Computed values

We ran HSE06 on r²SCAN geometries on an O atom (bonded to 2 Ga and 1 Zn; 2.65 Å from the defect) at an O vacancy (charge 0; the missing O was bonded to 2 Ga and 1 Zn; nearest metals Ga at 1.6 Å, Ga at 1.7 Å, Zn at 2.6 Å, Ga at 3.3 Å and Zn at 3.5 Å) in amorphous InGaZnO4 of low density (5.24 g/cm³) (remark: such values missed their lab check; a learned potential made the glass; the sign means little, as η is near 1) and found that its C_Q(¹⁷O) is -4.54 MHz.